{"formula": "RuOCl2", "case": "atomically thin sheet, under -1% of biaxial strain in its plane", "xc": "DFT-PBE", "density of states within about 0.4 eV of the Fermi level [states/eV per atom]": 0.257}
{"formula": "HfZrTaSe6", "case": "neutral Se vacancy defect (VSe) (next to 1 Hf and 2 Zr) in a sheet, 27-atom cell", "xc": "DFT-r2SCAN", "density of states within about 0.4 eV of the Fermi level [states/eV per atom]": 0.387}
{"formula": "MoGeSi", "sg": "Pmn21, no. 31", "xc": "DFT-PBE", "density of states within about 0.4 eV of the Fermi level [states/eV per atom]": 0.129}
{"formula": "Si4Ge3C", "sg": "P-43m", "xc": "GFN1-xTB (tight binding)", "density of states within about 0.4 eV of the Fermi level [states/eV per atom]": 0.168, "shear modulus (Hill average) [GPa]": 46.67, "Young's modulus (Hill average) [GPa]": 121.1, "energy of mixing from SiGe and SiC in the F-43m structure [meV/atom]": 138.2, "Poisson's ratio (Hill average)": 0.297, "Vickers hardness (empirical estimate) [GPa]": 7.047}
{"formula": "HfTaSi4", "sg": "F222, no. 22", "xc": "RPBE", "density of states within about 0.4 eV of the Fermi level [states/eV per atom]": 0.247}
{"formula": "Ti4InAlC2", "sg": "P-6m2, no. 187", "case": "Zn substituting for Al (ZnAl), 1 in 4", "xc": "PBE+rVV10L", "density of states within about 0.4 eV of the Fermi level [states/eV per atom]": 0.410}
{"formula": "Hf2CSi", "sg": "Imm2", "case": "Sn substituting for Si, 25% Sn", "xc": "SCAN", "density of states within about 0.4 eV of the Fermi level [states/eV per atom]": 0.587}
{"formula": "Ta2NbWO6", "sg": "Cm, no. 8", "xc": "revTPSS", "density of states within about 0.4 eV of the Fermi level [states/eV per atom]": 0.276}
{"formula": "TiMoS4", "sg": "P-6m2, no. 187", "case": "In substituting for Mo (InMo), 1 in 4", "xc": "PBE+D2", "density of states within about 0.4 eV of the Fermi level [states/eV per atom]": 0.566}
{"formula": "Ti2AlC MAX phase", "sg": "P63/mmc", "xc": "DFT-PBEsol", "density of states within about 0.4 eV of the Fermi level [states/eV per atom]": 0.391}
{"formula": "HfZrTi4N6", "sg": "C2/m", "case": "C substituting for N (next to 1 Hf, 3 Ti and 2 Zr), 16.7% C", "xc": "DFT-PBEsol", "density of states within about 0.4 eV of the Fermi level [states/eV per atom]": 0.350}
{"formula": "Si3C", "sg": "P3m1", "case": "neutral C-on-Si antisite (site 3 of 9), 36-atom cell", "xc": "DFT-PBEsol", "density of states within about 0.4 eV of the Fermi level [states/eV per atom]": 0.234}
{"formula": "K3PtO2", "sg": "P42/mnm, no. 136", "xc": "DFT-PBE", "remark": "doubtful", "density of states within about 0.4 eV of the Fermi level [states/eV per atom]": 0.744}
{"formula": "tantalum disilicide", "sg": "P3112, no. 151", "xc": "DFT-PBE", "density of states within about 0.4 eV of the Fermi level [states/eV per atom]": 0.296}
{"formula": "VWN2", "sg": "Pmm2, no. 25", "case": "Sn substituting for W (Sn_W), 25% Sn", "xc": "SCAN", "remark": "doubtful: the average over energy may be far from the value at the Fermi level itself, and can even change the other way", "density of states within about 0.4 eV of the Fermi level [states/eV per atom]": 0.371}
{"formula": "Pb2Pd3As", "sg": "R-3m, no. 166", "case": "neutral Pb-on-Pd antisite (PbPd), 24-atom cell", "xc": "r2SCAN+rVV10", "density of states within about 0.4 eV of the Fermi level [states/eV per atom]": 0.358}
{"formula": "NbWTe3S", "case": "atomically thin sheet", "xc": "WC", "remark": "doubtful", "density of states within about 0.4 eV of the Fermi level [states/eV per atom]": 0.533}
{"formula": "ordered Ta0.75Nb0.25C", "sg": "Pmmm, no. 47", "xc": "LAK", "density of states within about 0.4 eV of the Fermi level [states/eV per atom]": 0.290}
{"formula": "Fe6PtNi", "sg": "P4/mmm, no. 123", "case": "neutral Fe vacancy defect (VFe) (next to 8 Fe), 32-atom cell", "xc": "DFT-PBE", "density of states within about 0.4 eV of the Fermi level [states/eV per atom]": 0.943, "spin polarisation near the Fermi level [%]": -66.22, "net spin moment of the cell [μB]": 68.66, "largest spin moment on one atom [μB]": 2.947}
{"formula": "HfTi2N3", "sg": "P-3m1, no. 164", "case": "Mo substituting for Ti (MoTi), 12.5% Mo", "xc": "DFT-PBE", "density of states within about 0.4 eV of the Fermi level [states/eV per atom]": 0.382}
{"formula": "MgLa2Ni2", "sg": "P4/mbm, no. 127", "case": "neutral Ni vacancy defect (VNi), 30-atom cell", "xc": "r2SCAN+rVV10", "density of states within about 0.4 eV of the Fermi level [states/eV per atom]": 0.718}
{"formula": "Li2AuGa", "sg": "F-43m, no. 216", "xc": "DFT-r2SCAN", "density of states within about 0.4 eV of the Fermi level [states/eV per atom]": 0.290}
{"formula": "cobalt monoboride", "sg": "Pnma, no. 62", "xc": "DFT-PBEsol", "remark": "doubtful: the average over energy may be far from the value at the Fermi level itself, and can even change the other way", "density of states within about 0.4 eV of the Fermi level [states/eV per atom]": 0.307}
{"formula": "delafossite PdCoO2", "sg": "R-3m, no. 166", "case": "Al substituting for Co (AlCo), 1 in 7", "xc": "r2SCAN+rVV10", "density of states within about 0.4 eV of the Fermi level [states/eV per atom]": 0.163}